Crystal, Symmetry, System, Functional, Result, observed
AgTlF₄, I4/mcm, -, r2SCAN meta-GGA, net moment 0.0 μB per atom, -
Li3TaO4, P2/c, -, r2SCAN meta-GGA, density 5.93 g/cm³; energy above competing phases -25 meV/atom; cohesive energy 5.70 eV/atom, -
Ni₆B₂P, P-62m, -, r2SCAN meta-GGA, volume 9 Å³ per atom, -
Y2RuTe2, I-42d, -, r²SCAN+rVV10, net moment 0.0 μB per atom, -
NiBaO₂, Cmcm, -, PBE+U, net moment 0.0 μB per atom, -
GaFeRu₂, Fm-3m, -, r2SCAN meta-GGA, largest atomic moment 3.10 μB; magnetisation 0.00 T; size of the spin polarisation at Fermi level 0.0 %; lead of parallel spins over the best other order -43.6 meV per magnetic atom, -
SrBr₂·2H₂O, C2/m, -, r²SCAN+rVV10, volume 18 Å³ per atom, -
SiH₃F, P2₁/c, -, r²SCAN+D4, lattice energy 30.4 kJ/mol; lattice energy without the dispersion term 18.2 kJ/mol, -
AlMnY, Imma, -, r2SCAN meta-GGA, net moment 0.0 μB per atom, -
AlTlSiO₄, Pnma, -, r2SCAN meta-GGA, net moment 0.0 μB per atom, -
UAgF₆, P4₂/mcm, -, r²SCAN+U, largest atomic moment 0.89 μB; magnetisation 0.00 T; lead of parallel spins over the best other order -2.3 meV per magnetic atom, -
NaRh6Si4, P-6m2, -, r2SCAN meta-GGA, bulk modulus 200 GPa, -
Cu₂KAs, R-3m, -, "the learned potential PET-MAD, at its own relaxed structure and not DFT's", "volume, as a learned potential alone relaxes it 22.15 Å³ per atom; formation energy, as a learned potential alone relaxes it -0.235 eV per atom; energy above rivals, as a learned potential alone relaxes it 66 meV per atom", -
RhOs₄Ta₄, P4/mmm, -, DFT (PBE), energy of formation -0.2 eV per atom, -
Mg₂OCl₂, I4/mmm, -, "the learned potential PET-MAD, at its own relaxed structure and not DFT's", "volume, as a learned potential alone relaxes it 19.09 Å³ per atom; formation energy, as a learned potential alone relaxes it -2.278 eV per atom; energy above rivals, as a learned potential alone relaxes it 214 meV per atom", -
HfF₄, I4/mmm, -, r²SCAN+rVV10, energy of formation -4.0 eV per atom, "HfF4 (C2/c): formation enthalpy = -1930 kJ/mol, or -4.001 eV/atom (298 K, fluorine bomb calorimetry)"
CaLu2Te4, C2/m, -, r²SCAN+rVV10, calculated band gap 1.1 eV, -
V₃Fe₂Li₃O₈, P-1, -, r²SCAN+U+V, mean U by linear response in r2SCAN 6.27 eV; mean V to the ligands by linear response in r2SCAN 0.73 eV, -
VF₄, P2₁/c, -, r²SCAN+U, density 3.30 g/cm³; energy above competing phases -30 meV/atom, "density = 3.15 g/cm³ (293 K, pyknometry)"
Mn₅O₈, R-3, "double counting: fixed, kelvin: 600", "PBEsol+DMFT at 600 K with a fixed double counting, paramagnetic", paramagnet's largest lasting local moment along one axis by DMFT 3.9 μB; largest instantaneous local moment along one axis by DMFT 3.98 μB, -
Sn₅Mn₃Li₆O₁₆, P1, -, r²SCAN+U, energy of formation -2.0 eV per atom, -
TaIn₃S₂, P-6m2, -, r²SCAN+rVV10, net moment 0.0 μB per atom, -
ZnNd₂O₄, Pmm2, -, r2SCAN meta-GGA, energy of formation -2.9 eV per atom, -
TlMoBr2Cl4, C2, -, r²SCAN+U+rVV10, volume 28 Å³ per atom, -